When BiIn4Se3 (I4/mmm, No. 139) (on the lattice of In4BiTe3) is calculated with DFT-HSE06, the density of states within about 0.2 eV of the Fermi level is 0.365 states/eV per atom.

When NiCu (Pm-3m) is calculated with DFT-PBEsol, the density of states within about 0.2 eV of the Fermi level is 1.665 states/eV per atom, the mean Fermi velocity is 1.793 10⁵ m/s, the spin polarisation near the Fermi level is -39.17 % and the largest spin moment on one atom is 0.166 μB.